Simulation summary

An In atom (with a share of the trapped electrons; neighbours O at 2.17, 2.22, 2.28 and 2.42 Å; nearest metal Zn at 2.64 Å; 1.41 Å from the defect) at an O vacancy (charge 0; the missing O was bonded to 2 In and 2 Zn; nearest metals In at 1.4 Å, Zn at 2.0 Å, Zn at 2.0 Å, Zn at 3.3 Å and Ga at 3.3 Å) in InGaZnO<sub>4</sub> quenched into the amorphous state at 270 K ps⁻¹ was studied in HSE06 ΔSCF on r2SCAN geometries (remark: not checked against measurements; a learned potential made the glass; the structure isn't a minimum in HSE06; includes a lasting rearrangement of the glass), where its E<sub>B</sub>(In 3d) − ⟨E<sub>B</sub>(In 3d, defect-free film)⟩ equals -0.30 eV.